Simulation summary

3R graphite (C), ε_biax = +2% in the (0001) plane by r²SCAN+rVV10 (remark: without LO-TO splitting) => highest Γ-point phonon frequency 1475 cm⁻¹; vs measured: unstrained C (diamond, Fd-3m): highest zone-centre phonon = 1332 cm⁻¹ (single crystal, Raman)
PbCdSeTe (space group R3m) by PET-OMat-S (machine-learned potential) (remark: without LO-TO splitting) => highest Γ-point phonon frequency 126 cm⁻¹
Pb2Ti2P3Cl3 (space group P-6m2) by DFT-PBE (remark: without LO-TO splitting) => highest Γ-point phonon frequency 363 cm⁻¹
TaNb2C3 (space group R32, #155), under uniaxial strain of +3% in the [0001] direction by revPBE (remark: without LO-TO splitting) => highest Γ-point phonon frequency 490 cm⁻¹